DFT results

We ran rev-vdW-DF2 on adsorbed SiH₂I₂ on Cu(111) (remark: this method missed its lab check; an adsorbate has partly split; some starts fell apart, so it may be short-lived) and found that its chemisorption or physisorption energy (negative if bound) is -2.10 eV and its formation energy (gas-phase references: HI, SiH₄, H₂) is -3.44 eV. When the W(CO)₆/β-Si₃N₄(0001) adsorption system with site densities of 6.0 per nm² for NH₂ and 6.0 per nm² for NH (coverage 0.67 per nm², intact) is calculated with RPBE-D3//r2SCAN+rVV10 (remark: not checked against measurements; at best metastable, as a reacted form is lower in r2SCAN+rVV10), the E_slab+ads − E_slab − E_ads,free is -0.43 eV. We ran vdW-DF2 on SiMe2(NMe2)2 adsorbed on bare Mo(110) (coverage 0.89 per nm², intact) (remark: the same calculation in r2SCAN+rVV10 missed its lab check; at best metastable, as a reacted form is lower in r2SCAN+rVV10) and found that its E_slab+ads − E_slab − E_ads,free is -0.80 eV. We ran r2SCAN+rVV10 on Sn(NMe2)4 adsorbed on hydroxylated monoclinic HfO2(-111), with 2.3 terminal OH and 2.3 bridging OH per nm² (coverage 0.76 per nm², intact) (remark: not checked against measurements; at best metastable, as a reacted form is lower in r2SCAN+rVV10) and found that its E_slab+ads − E_slab − E_ads,free is -2.40 eV. We ran rev-vdW-DF2//r2SCAN+rVV10 on WF6 adsorbed on bare Ge(100), with buckled dimers (p(2×2)) (coverage 0.78 per nm², intact) (remark: the same calculation in r2SCAN+rVV10 missed its lab check; partly dissociated, with a bond stretched by over 18%) and found that its E_slab+ads − E_slab − E_ads,free is -0.36 eV. We ran r2SCAN+rVV10//rev-vdW-DF2 on adsorbed RuOF on Ru(0001) with preadsorbed I at 5.9 atoms/nm² (1.02 nm² cell) (remark: the same calculation in rev-vdW-DF2 missed its lab check on clean surfaces; may be bound too weakly, as this method favours another spin) and found that its chemisorption or physisorption energy (negative if bound) is -4.26 eV and its change in adsorption energy relative to the clean surface (positive = weaker binding) is 1.03 eV. We ran RPA@PBEsol//r2SCAN+rVV10 on H₂S adsorbed on single-layer MoS₂ without a substrate (coverage 0.72 per nm², intact) (remark: not checked against measurements) and found that its E_slab+ads − E_slab − E_ads,free is -0.11 eV. We ran r2SCAN+rVV10 on RuCp2 adsorbed on a free monolayer of WS2 (coverage 0.72 per nm², intact) (remark: not checked against measurements) and found that its E_slab+ads − E_slab − E_ads,free is -0.47 eV.